Simulation summary

## RuPtNi2Al2 [P4mm], neutral missing Ru atom, supercell size: 24 atoms, reference: pure elements
PET-OMat-S (machine-learned potential) results
formation energy: 1.06 eV